Q: What does HSE06 ΔSCF on r²SCAN geometries give for the C-C pair (C_O–C_Si) in low quartz (SiO2) (charge 0, atom: C with 2 O at 1.33 to 1.34 Å and 1 C at 1.36 Å, part of the defect) (remark: such values missed their lab check)?
A: The C 1s core-level shift with respect to C_Si in the 0 charge state is -4.24 eV.